Sc6NiZn5 (#65), (010) surface, 20.8 Å film
functional: PBEsol
surface energy: 1.47 J/m²

PdNiIn3 (#164), (10-10) surface, 15.4 Å film
functional: HSEsol
remark: doubtful: it includes the strain energy of another functional's geometry
surface energy: 1.43 J/m²